Crystal  Symmetry  System  Functional  Result
In6MoO12  R-3  Mg on In's site  the study of a defect (r²SCAN, against HSE06's band edges)  defect formation enthalpy at mid-gap EF under the growth conditions most favourable to the defect 1.21 eV
Be2SnGeAs4  No. 82  In_Sn defect  the study of a defect (r²SCAN, against HSE06's band edges)  defect formation enthalpy at mid-gap EF under the growth conditions most favourable to the defect -0.04 eV; defect formation energy at mid-gap on the lowest-energy site under the most favorable growth conditions -0.04 eV
langasite-type La3Ga5SnO14  -  Cu_i defect  the study of a defect (r²SCAN, against HSE06's band edges)  defect formation enthalpy at mid-gap EF under the growth conditions most favourable to the defect 1.52 eV; mid-gap formation enthalpy ΔHf of the Cu interstitial (Δμ_Cu = 0 relative to the element) 1.52 eV
CuHg2AlSe4  No. 82  Be_i defect  the study of a defect (r²SCAN, against HSE06's band edges)  defect formation enthalpy at mid-gap EF under the growth conditions most favourable to the defect 1.25 eV; ΔEf of the interstitial (EF at mid-gap, μ of the pure element) -0.10 eV